Computed values

r2SCAN+rVV10 predicts that KSb$_2$ in C2/m (at a temperature of 300 K) has an a-axis lattice thermal conductivity of a single 100 nm grain of 0.65 W m⁻¹ K⁻¹, a κ$_L$ along b in a single 100 nm grain of 1.4 W m⁻¹ K⁻¹ and a κ$_L$ along c in a single 100 nm grain of 0.59 W m⁻¹ K⁻¹.
r2SCAN gives Sr$_2$HoRuO$_6$ in P2$_1$/c (at a temperature of 600 K) an a-axis lattice thermal conductivity of a single 100 nm grain of 1.6 W m⁻¹ K⁻¹, a κ$_L$ along b in a single 100 nm grain of 1.6 W m⁻¹ K⁻¹ and a κ$_L$ along c in a single 100 nm grain of 1.6 W m⁻¹ K⁻¹.
r2SCAN+rVV10 predicts that Ba$_2$SrBi$_2$ in Cmc2$_1$ (at a temperature of 300 K) has an a-axis lattice thermal conductivity of a single 100 nm grain of 0.57 W m⁻¹ K⁻¹, a κ$_L$ along b in a single 100 nm grain of 0.38 W m⁻¹ K⁻¹ and a κ$_L$ along c in a single 100 nm grain of 0.44 W m⁻¹ K⁻¹.
r2SCAN predicts that ordered Hf$_{0.875}$Zr$_{0.125}$O$_2$ in P$\bar{1}$ (at a temperature of 600 K) has an a-axis lattice thermal conductivity of a single 100 nm grain of 4.1 W m⁻¹ K⁻¹, a κ$_L$ along b in a single 100 nm grain of 4.2 W m⁻¹ K⁻¹ and a κ$_L$ along c in a single 100 nm grain of 3.9 W m⁻¹ K⁻¹.
r2SCAN+rVV10 gives KYTe2 in R-3m (at 300 K) an a-axis lattice thermal conductivity of a single 100 nm grain of 3.4 W m⁻¹ K⁻¹, a κ$_L$ along b in a single 100 nm grain of 3.4 W m⁻¹ K⁻¹ and a κ$_L$ along c in a single 100 nm grain of 1.9 W m⁻¹ K⁻¹.
r2SCAN+rVV10 predicts that Ba$_3$Se$_2$S in Immm (at a temperature of 300 K) has an a-axis lattice thermal conductivity of a single 100 nm grain of 3.5 W m⁻¹ K⁻¹, a κ$_L$ along b in a single 100 nm grain of 3.6 W m⁻¹ K⁻¹ and a κ$_L$ along c in a single 100 nm grain of 3.0 W m⁻¹ K⁻¹.
r2SCAN gives AlIrF$_6$ in R$\bar{3}$ (at a temperature of 300 K) an a-axis lattice thermal conductivity of a single 100 nm grain of 10 W m⁻¹ K⁻¹, a κ$_L$ along b in a single 100 nm grain of 10 W m⁻¹ K⁻¹ and a κ$_L$ along c in a single 100 nm grain of 13 W m⁻¹ K⁻¹.
r2SCAN predicts that Sr$_2$La$_2$O$_5$ in Cmce (at a temperature of 300 K) has an a-axis lattice thermal conductivity of a single 100 nm grain of 1.9 W m⁻¹ K⁻¹, a κ$_L$ along b in a single 100 nm grain of 1.7 W m⁻¹ K⁻¹ and a κ$_L$ along c in a single 100 nm grain of 2.0 W m⁻¹ K⁻¹.
r2SCAN predicts that ZnPtIrO6 in P-31c (at 600 K) has an a-axis lattice thermal conductivity of a single 100 nm grain of 3.0 W m⁻¹ K⁻¹, a κ$_L$ along b in a single 100 nm grain of 3.0 W m⁻¹ K⁻¹ and a κ$_L$ along c in a single 100 nm grain of 1.6 W m⁻¹ K⁻¹.
r2SCAN predicts that orthorhombic perovskite praseodymium indate (at a temperature of 600 K) has an a-axis lattice thermal conductivity of a single 100 nm grain of 1.8 W m⁻¹ K⁻¹, a κ$_L$ along b in a single 100 nm grain of 1.8 W m⁻¹ K⁻¹ and a κ$_L$ along c in a single 100 nm grain of 1.8 W m⁻¹ K⁻¹.
r2SCAN gives Ba7Cl2F12 in P-6 (at 300 K) an a-axis lattice thermal conductivity of a single 100 nm grain of 0.86 W m⁻¹ K⁻¹, a κ$_L$ along b in a single 100 nm grain of 0.86 W m⁻¹ K⁻¹ and a κ$_L$ along c in a single 100 nm grain of 1.1 W m⁻¹ K⁻¹.
r2SCAN gives cordierite (Mg$_2$Al$_4$Si$_5$O$_{18}$) (at a temperature of 600 K) an a-axis lattice thermal conductivity of a single 100 nm grain of 2.6 W m⁻¹ K⁻¹, a κ$_L$ along b in a single 100 nm grain of 2.7 W m⁻¹ K⁻¹ and a κ$_L$ along c in a single 100 nm grain of 3.5 W m⁻¹ K⁻¹.
r2SCAN predicts that SnIrS in P2$_1$/c (at a temperature of 300 K) has an a-axis lattice thermal conductivity of a single 100 nm grain of 4.5 W m⁻¹ K⁻¹, a κ$_L$ along b in a single 100 nm grain of 5.8 W m⁻¹ K⁻¹ and a κ$_L$ along c in a single 100 nm grain of 5.2 W m⁻¹ K⁻¹.
r2SCAN+rVV10 predicts that AgAl$_5$Se$_8$ in P$\bar{4}$2m (at a temperature of 600 K) has an a-axis lattice thermal conductivity of a single 100 nm grain of 1.5 W m⁻¹ K⁻¹, a κ$_L$ along b in a single 100 nm grain of 1.5 W m⁻¹ K⁻¹ and a κ$_L$ along c in a single 100 nm grain of 0.32 W m⁻¹ K⁻¹.
r2SCAN+rVV10 gives RbDy$_2$Cl$_7$ in Pnma (at a temperature of 300 K) an a-axis lattice thermal conductivity of a single 100 nm grain of 0.26 W m⁻¹ K⁻¹, a κ$_L$ along b in a single 100 nm grain of 0.93 W m⁻¹ K⁻¹ and a κ$_L$ along c in a single 100 nm grain of 0.65 W m⁻¹ K⁻¹.
r2SCAN gives ordered Mg$_{0.2}$Cd$_{0.8}$O in I$\bar{4}$ (at a temperature of 300 K) an a-axis lattice thermal conductivity of a single 100 nm grain of 4.2 W m⁻¹ K⁻¹, a κ$_L$ along b in a single 100 nm grain of 4.2 W m⁻¹ K⁻¹ and a κ$_L$ along c in a single 100 nm grain of 3.8 W m⁻¹ K⁻¹.
r2SCAN+rVV10 gives BaMg2P2 in P-3m1 (at 300 K) an a-axis lattice thermal conductivity of a single 100 nm grain of 4.8 W m⁻¹ K⁻¹, a κ$_L$ along b in a single 100 nm grain of 4.8 W m⁻¹ K⁻¹ and a κ$_L$ along c in a single 100 nm grain of 2.4 W m⁻¹ K⁻¹.
r2SCAN+U gives α-SrCr$_2$O$_4$ (at a temperature of 600 K) an a-axis lattice thermal conductivity of a single 100 nm grain of 7.2 W m⁻¹ K⁻¹, a κ$_L$ along b in a single 100 nm grain of 3.0 W m⁻¹ K⁻¹ and a κ$_L$ along c in a single 100 nm grain of 7.5 W m⁻¹ K⁻¹.
r2SCAN gives BaB$_4$S$_7$ in Pmn2$_1$ (at a temperature of 600 K) an a-axis lattice thermal conductivity of a single 100 nm grain of 1.6 W m⁻¹ K⁻¹, a κ$_L$ along b in a single 100 nm grain of 2.5 W m⁻¹ K⁻¹ and a κ$_L$ along c in a single 100 nm grain of 2.5 W m⁻¹ K⁻¹.
r2SCAN gives MgZn$_2$(AsO$_4$)$_2$ in P2$_1$/c (at a temperature of 300 K) an a-axis lattice thermal conductivity of a single 100 nm grain of 2.3 W m⁻¹ K⁻¹, a κ$_L$ along b in a single 100 nm grain of 1.5 W m⁻¹ K⁻¹ and a κ$_L$ along c in a single 100 nm grain of 1.8 W m⁻¹ K⁻¹.
r2SCAN gives KGW (KGdW$_2$O$_8$) in C2/c (at a temperature of 300 K) an a-axis lattice thermal conductivity of a single 100 nm grain of 1.9 W m⁻¹ K⁻¹, a κ$_L$ along b in a single 100 nm grain of 0.97 W m⁻¹ K⁻¹ and a κ$_L$ along c in a single 100 nm grain of 2.0 W m⁻¹ K⁻¹.
r2SCAN gives AgMg(CO$_3$)$_2$ in P$\bar{1}$ (at a temperature of 600 K) an a-axis lattice thermal conductivity of a single 100 nm grain of 3.6 W m⁻¹ K⁻¹, a κ$_L$ along b in a single 100 nm grain of 2.7 W m⁻¹ K⁻¹ and a κ$_L$ along c in a single 100 nm grain of 2.5 W m⁻¹ K⁻¹.
r2SCAN gives Na$_5$PuO$_6$ in C2/m (at a temperature of 300 K) an a-axis lattice thermal conductivity of a single 100 nm grain of 2.0 W m⁻¹ K⁻¹, a κ$_L$ along b in a single 100 nm grain of 1.8 W m⁻¹ K⁻¹ and a κ$_L$ along c in a single 100 nm grain of 2.0 W m⁻¹ K⁻¹.
r2SCAN predicts that ordered ZnSiSb$_{0.5}$As$_{1.5}$ in C2 (at a temperature of 300 K) has an a-axis lattice thermal conductivity of a single 100 nm grain of 5.7 W m⁻¹ K⁻¹, a κ$_L$ along b in a single 100 nm grain of 6.4 W m⁻¹ K⁻¹ and a κ$_L$ along c in a single 100 nm grain of 6.7 W m⁻¹ K⁻¹.
r2SCAN+rVV10 predicts that RhOF in Pmmn (at a temperature of 300 K) has an a-axis lattice thermal conductivity of a single 100 nm grain of 70 W m⁻¹ K⁻¹, a κ$_L$ along b in a single 100 nm grain of 26 W m⁻¹ K⁻¹ and a κ$_L$ along c in a single 100 nm grain of 3.5 W m⁻¹ K⁻¹.
r2SCAN predicts that ordered Ga$_{0.5}$Al$_{0.5}$F$_3$ in R$\bar{3}$ (at a temperature of 600 K) has an a-axis lattice thermal conductivity of a single 100 nm grain of 4.6 W m⁻¹ K⁻¹, a κ$_L$ along b in a single 100 nm grain of 4.6 W m⁻¹ K⁻¹ and a κ$_L$ along c in a single 100 nm grain of 6.0 W m⁻¹ K⁻¹.
r2SCAN predicts that magnesium iodate (Mg(IO$_3$)$_2$) in P2$_1$ (at a temperature of 600 K) has an a-axis lattice thermal conductivity of a single 100 nm grain of 1.5 W m⁻¹ K⁻¹, a κ$_L$ along b in a single 100 nm grain of 0.83 W m⁻¹ K⁻¹ and a κ$_L$ along c in a single 100 nm grain of 1.5 W m⁻¹ K⁻¹.
r2SCAN+rVV10 predicts that CaSn$_2$O$_3$ in Pnma (at a temperature of 600 K) has an a-axis lattice thermal conductivity of a single 100 nm grain of 3.7 W m⁻¹ K⁻¹, a κ$_L$ along b in a single 100 nm grain of 0.81 W m⁻¹ K⁻¹ and a κ$_L$ along c in a single 100 nm grain of 1.8 W m⁻¹ K⁻¹.
r2SCAN predicts that BaAsF5 in P-1 (at 300 K) has an a-axis lattice thermal conductivity of a single 100 nm grain of 1.1 W m⁻¹ K⁻¹, a κ$_L$ along b in a single 100 nm grain of 0.95 W m⁻¹ K⁻¹ and a κ$_L$ along c in a single 100 nm grain of 1.1 W m⁻¹ K⁻¹.
r2SCAN+rVV10 gives MgInAlTe4 in I-4 (at 300 K) an a-axis lattice thermal conductivity of a single 100 nm grain of 2.0 W m⁻¹ K⁻¹, a κ$_L$ along b in a single 100 nm grain of 2.0 W m⁻¹ K⁻¹ and a κ$_L$ along c in a single 100 nm grain of 2.1 W m⁻¹ K⁻¹.
r2SCAN+rVV10 gives PbSnS$_3$ in Pnma (at a temperature of 600 K) an a-axis lattice thermal conductivity of a single 100 nm grain of 0.48 W m⁻¹ K⁻¹, a κ$_L$ along b in a single 100 nm grain of 1.4 W m⁻¹ K⁻¹ and a κ$_L$ along c in a single 100 nm grain of 0.49 W m⁻¹ K⁻¹.
r2SCAN+rVV10 predicts that Sr$_6$Te$_5$Se in C2/m (at a temperature of 600 K) has an a-axis lattice thermal conductivity of a single 100 nm grain of 2.4 W m⁻¹ K⁻¹, a κ$_L$ along b in a single 100 nm grain of 2.1 W m⁻¹ K⁻¹ and a κ$_L$ along c in a single 100 nm grain of 2.3 W m⁻¹ K⁻¹.